Simulation summary

In substituting for Ga (site 2 of 4) in Ga7NAs6 [I-4m2] (1 in 14) was studied in DFT-r2SCAN, where its ΔE_sub equals 0.4 eV.

GaAl2N3 [Cc, #9] was studied in GW (G₀W₀@HSE06), where its median optical transition energy equals 10.55 eV.

Neutral V(Ge) (site 2 of 9) in ordered Sn0.4375Ge0.5625 [P3m1, #156] (supercell size: 48 atoms, chemical potential limit: Ge-rich) was studied in PET-OMat-S (machine-learned potential), where its formation energy equals 1.5 eV.

LaPd4Sn2 [I4/mcm, #140] was studied in HISS, where its theoretical band gap equals 0.0 eV.

AgInS2(1 0 0) surface [Pna2_1, #33] (film thickness 3.5 Å) was studied in r2SCAN+D4, where its conduction band minimum below the vacuum level equals 3.6 eV.

In2Ga3As2Sb3 [Imm2] was studied in DFT-HSE06, where its theoretical minimum direct band gap equals 0.311 eV and its hole effective mass (harmonic mean over directions) equals 0.059 m₀.

ordered Pt2Al2.5In0.5 [Cm, #8] was studied in HISS, where its theoretical band gap equals 0.0 eV.

Zr6GeBi2(10-10) surface [P-62m, #189] (film thickness 19.8 Å) was studied in DFT-HSE06 (remark: doubtful: it includes the strain energy of another functional's geometry), where its surface energy per unit area equals 1.4 J m-2.

Within DFT-PBEsol, Ba2MgAl2As4(0 1 0) surface [C2/m, #12] (film thickness 4.0 Å) is found to have a theoretical minimum direct band gap of 1.322 eV.

Ag2PbMnCl6(10-10) surface [R-3, #148] (film thickness 7.7 Å) was studied in r2SCAN+rVV10 (remark: doubtful: the result may have an error that comes from the set-up or the analysis), where its largest single-site spin moment (m_max) equals 4.501 μ_B.

Within DFT-HSE06, Pd(Al) in Al6Ge5 [R-3c, #167] (site fraction 1/24) (remark: doubtful: it includes the strain energy of another functional's geometry) is found to have a ΔE_sub of 0.3 eV.

ordered MgSe0.5Te0.5(11-20) surface [R-3m, #166] (film thickness 12.1 Å) was studied in PBEsol+D4, where its conduction band minimum below the vacuum level equals 3.9 eV.

Ho2Fe6BC3 [P-6m2, #187] was studied in DFT-HSE06, where its net magnetization equals 0.8 μB per atom.

CaMgPt2Al(1 0 0) surface [I-4m2, #119] (film thickness 10.2 Å) was studied in DFT-PBEsol (remark: doubtful), where its density of states within about 0.2 eV of the Fermi energy equals 0.400 states/eV per atom.

Within DFT-PBEsol, V5Ru2(0 0 1) surface [C2/m, #12] (film thickness 13.1 Å) is found to have a surface energy per unit area of 3.3 J m-2.

Within DFT-PBEsol, neutral V(Ge) (site 1 of 6) in Sn3Ge3Si [P1, #1] (pure-element reservoirs, 42-atom supercell) is found to have a formation energy of 1.6 eV.